DFT results

r²SCAN-D4//ωB97X-D3(BJ) (ωB97X-V for some structures) gives the gas-phase reaction Ru(C6H6) + Si(NH2)4 → RuH(NHSi(NH2)3)(C6H6) (second reactant: a molecular model of an amino group; surface modeled: silicon nitride) (remark: not checked against measurements; another of the model's groups binds in the highest saddle, which may lie too low) an activation enthalpy at 298 K relative to the separated reactants on the triplet surface of -30.6 kJ/mol.

r²SCAN-D4//ωB97X-D3(BJ) gives In(CH3)3 + SiH2Cl2 → InH(CH3)2 + SiHCl2CH3 (gas-phase ligand exchange) (remark: not checked against measurements) a singlet TS enthalpy relative to isolated reactants (T = 298 K) of 63.3 kJ/mol.